Computed values

## interstitial O near the interface of amorphous HfO2 on amorphous In3GaZn2O8, 5.8 Å into the amorphous In3GaZn2O8 from interface 2, bonded to 1 O at charge +2, bonded to 1 Ga + 2 In + 1 Zn at charge -2
TASK results
remark: one site in one model; a metastable level in HSE06; the glass itself may hold the carrier; the defect moves or rebonds away from this site; not converged with the cell's size; the same calculation in HSE06 missed its lab check
(-1/-2) charge transition level above the VBM of amorphous In₃GaZn₂O₈: 0.57 eV